Ag2HgSiSe3Te (space group Cm, #8), selenium-site sulfur (S_{Se}) (site 2 of 2), 1 in 12 / B3LYP / calculated largest energy gap near the Fermi level 1.125 eV / calculated ε(lowest unoccupied) − ε(highest occupied) 1.125 eV
(001) MgScPt surface (space group Pnma, #62), 12.4 Å film / HISS / workfunction 3.37 eV
CsZnAs (space group P-6m2), (11-20) surface, 8.4 Å film / r²SCAN / EA 1.82 eV
(010) Cs2Pb2STe2 surface (space group C2/m, #12), 7.9 Å film / GGA-PBEsol / E_surf 0.19 J/m2